At the HSE06 hybrid DFT level, La on Al's site next to a vacancy of Al in alpha-Al2O3 [R-3c] (remark: La_Al–v_Al(0) can rearrange into a lower defect; the host may rearrange around La_Al–v_Al(0); La_Al–v_Al can rearrange into a lower defect; v_Al can rearrange into a lower defect) shows a binding energy (positive if they attract) (La_Al(0) + v_Al(0) → La_Al–v_Al(0)) of 2.54 eV.
At the PBE0 level, Sn on Ga's site next to Sn on Ga's site in InGaZnO4 [P2/m] (an ordered alloy) shows a binding energy (positive if they attract) (Sn_Ga(+1) + Sn_Ga(+1) → Sn_Ga–Sn_Ga(+2)) of -0.44 eV.
At the r2SCAN with HSE06 band edges level, antisite carbon on the nitrogen sublattice in Al5C3N [P6_3/mmc, hexagonal] (remark: further charges may be stable) shows a transition level above valence band (0/-1) of 0.40 eV and a transition level below conduction band (0/-1) of 1.91 eV.
According to r2SCAN meta-GGA, a small hole polaron in double perovskite WMgCa2O6 has a trapping energy of 0.85 eV, a level above valence band of 2.23 eV, a distortion energy of 1.38 eV and a hopping barrier of 0.36 eV.
At the r2SCAN with HSE06 band edges level, a substitutional tantalum impurity at the hafnium site in Hf2Na5F13 [C2/m, monoclinic] shows a zero phonon line (hole capture at charge 0) of 6.31 eV, a relaxation energy (hole capture at charge 0) of 1.57 eV, a mean phonon energy (hole capture at charge 0) of 62 meV, a lower bound on the Huang Rhys factor (hole capture at charge 0) of 25.5, a classical barrier to nonradiative capture (hole capture at charge 0) of 3.56 eV and an emission peak if radiative (hole capture at charge 0) of 4.74 eV.
According to r2SCAN meta-GGA, a dilute substitutional magnesium impurity at the silver site in silver subfluoride (Ag2F) [P-3m1, trigonal] (remark: with a chemical potential of -0.2 eV for the replaced atom) has a heat of solution from its element of -3.27 eV.
At the HSE06 hybrid DFT level, weberite-type NbLa3O7(100) surface [Pnma, orthorhombic] (top layer half a plane of O, then LaNb, half a plane of O, La4O6 and 4 O, from the bulk band edges) shows an ionization potential of 6.26 eV.
At the r2SCAN with HSE06 band edges level, a substitutional fluorine impurity at the selenium site in PdCuBiSe3 [P2_12_12_1, orthorhombic] (Wyckoff position 4a at (0.23, 0.13, 0.91), chemical potentials most favourable to the defect) shows a formation energy with Fermi level at valence band top (charge +1) of 0.80 eV, a formation energy with Fermi level at valence band top (charge -1) of 2.30 eV and a formation energy with Fermi level at valence band top (charge -2) of 3.49 eV.